DFT results

HSE06 gives the (11-20) surface plane of MgLa2MnO6 in R-3 (thickness t = 5.5 Å) (remark: doubtful: the result may have an error that comes from the set-up or the analysis) a maximum site-projected spin moment of 2.587 μ_B. PBEsol+SOC predicts that KEuPdO3 in C2/m has a maximum site-projected spin moment of 6.065 μ_B and a max. abs. orbital moment on a single atom of 0.883 μ_B. r²SCAN+D3(BJ)-ATM gives a neutral Zn-on-P antisite in SrCaZnPAs in Cmc21 (30-atom cell) (remark: doubtful: the result may have an error that comes from the set-up or the analysis) a maximum site-projected spin moment of 0.149 μ_B. PBEsol+SOC gives DyAlO3 perovskite a maximum site-projected spin moment of 4.752 μ_B and a max. abs. orbital moment on a single atom of 2.367 μ_B. As measured, it has an ordered moment of 8.2 μB (for Dy, 1.5 K). HSE12 gives the (010) surface plane of Ag2Cr2SiS6 in C2/m (thickness t = 5.1 Å) (remark: not the ground state) a maximum site-projected spin moment of 3.092 μ_B. HSEsol gives Cr4SnS8 in F-43m a maximum site-projected spin moment of 2.978 μ_B. r2SCAN gives Rb2NaHoF6 in I4/m a maximum site-projected spin moment of 3.915 μ_B. BEEF-vdW predicts that Ba8Te4PS15 in Cm has a maximum site-projected spin moment of 0.238 μ_B. PBEsol+SOC gives Ba2FeNbO6 in Fm-3m (remark: not the ground state) a maximum site-projected spin moment of 3.934 μ_B and a max. abs. orbital moment on a single atom of 0.025 μ_B. HISS gives Fe3Co2Ni in P3m1 (remark: not the ground state) a maximum site-projected spin moment of 3.155 μ_B. r²SCAN+rVV10 predicts that the (010) surface plane of MnGa2O4 in C2/m (thickness t = 6.0 Å) (remark: not the ground state) has a maximum site-projected spin moment of 4.325 μ_B. r2SCAN gives a Lu_i[0] center in LuF3 in Pm-3m (calculated in a cell of 32 atoms) (remark: doubtful: the result may have an error that comes from the set-up or the analysis) a maximum site-projected spin moment of 0.123 μ_B. HSE06 gives Cu2MnGeSe4 in I-42m a maximum site-projected spin moment of 4.421 μ_B. PBEsol gives the (11-20) surface plane of TlMnSbI6 in P312 (thickness t = 7.5 Å) a maximum site-projected spin moment of 4.313 μ_B. LDA predicts that Rb2AgCrCl6 in R-3 has a maximum site-projected spin moment of 2.828 μ_B. WC predicts that a K_Ba center (site 2 of 2) in Ba3ZrFe2O9 in P-3m1 (substituted fraction x = 1/9) (remark: doubtful: the cells may differ in a second way, such as a distortion that only some of them made, so their differences needn't come from the stated change) has a maximum site-projected spin moment of 3.763 μ_B.